K2NiZr2F12·6H2O in P21/c by r2SCAN+U shifted to the HSE06 gap => E_onset (direct absorption, α = 1/μm) 7.40 eV, calculated onset–gap separation (E_onset − E_gap) 0.87 eV, E_onset (direct absorption, α = 10/μm) 7.52 eV, direct contribution to the absorption coefficient at 589 nm 0.00 per μm, maximum theoretical PV efficiency for a 0.5-micrometer-thick absorber (direct absorption only) 0.0 %
BiGaTeO6 in P312 by r2SCAN shifted to the HSE06 gap => E_onset (direct absorption, α = 1/μm) 3.78 eV, calculated onset–gap separation (E_onset − E_gap) 0.20 eV, E_onset (direct absorption, α = 10/μm) 4.29 eV, direct contribution to the absorption coefficient at 589 nm 0.00 per μm, maximum theoretical PV efficiency for a 0.5-micrometer-thick absorber (direct absorption only) 0.3 %
trigonal Fr3KTe2O6 in P-3m1 by r2SCAN+rVV10 shifted to the HSE06 gap => E_onset (direct absorption, α = 1/μm) 4.66 eV, calculated onset–gap separation (E_onset − E_gap) 0.11 eV, E_onset (direct absorption, α = 10/μm) 4.74 eV, direct contribution to the absorption coefficient at 589 nm 0.00 per μm, maximum theoretical PV efficiency for a 0.5-micrometer-thick absorber (direct absorption only) 0.0 %
C8H20Br2CoN4O4 in P21/c by r2SCAN+rVV10 shifted to the HSE06 gap => E_onset (direct absorption, α = 1/μm) 4.97 eV, calculated onset–gap separation (E_onset − E_gap) 0.89 eV, E_onset (direct absorption, α = 10/μm) 6.35 eV, direct contribution to the absorption coefficient at 589 nm 0.00 per μm, maximum theoretical PV efficiency for a 0.5-micrometer-thick absorber (direct absorption only) 0.0 %